Calculated properties

## BeZn3S3Se (R3m)
DFT (PBEsol) results
electron effective mass: 0.18 m0